Simulation summary

| formula | space group | system | theory | remark | energy of formation [eV/atom] | experiment |
|---|---|---|---|---|---|---|
| rock-salt ScN | Fm$\bar{3}$m | - | DFT-PBEsol | - | -2.4 | formation enthalpy -285 kJ/mol, or -1.48 eV/atom (298 K) |
| ordered KCl$_{0.5}$Br$_{0.5}$ | P4/mmm | - | DFT-PBE | - | -1.9 | - |
| WGeSi | Cmmm | - | PET-MAD-S 1.6 (machine-learned potential) | - | -0.1 | - |
| MnNiCl$_2$Br$_2$ | C2/m | atomically thin sheet, 1L nanosheet | DFT (LDA) | doubtful: it includes the strain energy of another functional's geometry | -0.8 | - |